First-principles data

Within HSE06 hybrid DFT, a sheet of CrCl3 (C2/m) (2 layers) is found to have an ionization potential of 8.39 eV.

Within DFT (PBE), the tin lead telluride Sn3PbTe4 (Pm-3m) is found to have a θD from elastic constants of 204.5 K.

Within DFT (PBE), the magnesium zinc cadmium oxide Mg6ZnCd3O10 (Pm) is found to have a mean atomic volume of 10.8 Å³/atom.

Within r2SCAN meta-GGA, Li substituting for Au (Li_Au) in A15 Nb3Au (on 1 of 8 sublattice sites) (remark: doubtful: it includes the strain energy of another functional's geometry) is found to have a ΔE_sub of 1.78 eV.

Within DFT (PBEsol), a neutral Ga-site vacancy (V_Ga) in scandium indium gallium oxide ScInGa2O6 (P-3m1) (supercell of 30 atoms) is found to have an average nearest-neighbor outward relaxation at the defect site of 0.118 Å and a maximum atomic displacement in the host lattice of 0.212 Å.

Within DFT-LDA, a neutral O vacancy (site 6 of 6) in HfZr3O8 (Pmm2) (24-atom cell) is found to have an average nearest-neighbor outward relaxation at the defect site of -0.053 Å and a maximum atomic displacement in the host lattice of 0.102 Å.

N substituting for O (N_O) (site 6 of 8) in hafnium zirconium titanium oxide HfZr2TiO8 (Pm) (on 1 of 16 sublattice sites) was studied in PW91 (remark: doubtful), where its M_tot per cell equals 1 μB and its maximum local spin moment equals 0.689 μB.

Cl substituting for O (Cl_O) in nitratine (NaNO3) (x_Cl = 16.7%) was studied in DFT (PBEsol), where its average distance from the dopant site to its nearest neighbor equals 2.542 Å and its change in cell volume per atom equals 26.92 %.

ordered Si0.375Ge0.625 (P-43m) was studied in DFT (PBE), where its compression modulus equals 70 GPa.

Within DFT-LDA, the (001) facet of chromium silicide CrSi (P2_13) (film thickness 9.1 Å) (remark: doubtful) is found to have an electronic DOS in a window of about ±0.2 eV centered on the Fermi energy of 0.998 states/eV per atom.

Within r2SCAN meta-GGA, Ir substituting for Ni (Ir_Ni) in cobalt nickel silicide CoNiSi4 (R-3m) (on 1 of 4 sublattice sites) (remark: doubtful: it includes the strain energy of another functional's geometry) is found to have a ΔE_sub of -0.14 eV.

WSiC2 (R3m) was studied in AM05, where its electronic DOS in a window of about ±0.4 eV centered on the Fermi energy equals 0.413 states/eV per atom.